First-principles data

* (11-20)-oriented MgHfTeO₆ surface (No. 149): r2SCAN ionization potential 7.8 eV
* Si3C2N6 (R-3c), (11-23) surface: r2SCAN ionization potential 6.5 eV
* (010)-oriented RbB₂PO₆ surface (No. 33): r2SCAN ionization potential 6.3 eV
* (2-1-12)-oriented LaGaTeO₆ surface (No. 149): r2SCAN ionization potential 6.9 eV
* (001)-oriented CsBaAsSe₄ surface (No. 62): r2SCAN+rVV10 ionization potential 4.6 eV
* (110)-oriented Ba₄MgSb₃O₁₂ surface (No. 229): r2SCAN ionization potential 4.0 eV
* (0001)-oriented TlSiTe₃ surface (No. 148): r2SCAN ionization potential 5.4 eV
* (010)-oriented ScVO₄ surface (No. 13): r2SCAN ionization potential 7.9 eV
* (010)-oriented ZnAl₃As₃S surface (No. 31): r2SCAN ionization potential 5.4 eV
* (010)-oriented CsTa₃O₈ surface (No. 63): r2SCAN ionization potential 5.2 eV
* ScNbO4 (P21/c), (11-1) surface: r2SCAN ionization potential 7.8 eV
* BeAs2 (C2/c), (11-1) surface: r2SCAN ionization potential 4.9 eV